Simulation summary

Calculations on rhombohedral Al4PdYGe2 (No. 166) with r²SCAN yield a reflectivity at 450 nm of 54 %, a reflectivity at 550 nm of 54 %, a reflectivity at 633 nm of 50 % and a reflectivity at 650 nm of 49 %.